First-principles data

DSH run on cubic pyrochlore Ca2Ta2O7 finished: theoretical largest E_g near the Fermi energy = 4.885 eV, theoretical energy separation between the highest filled and lowest empty states = 4.885 eV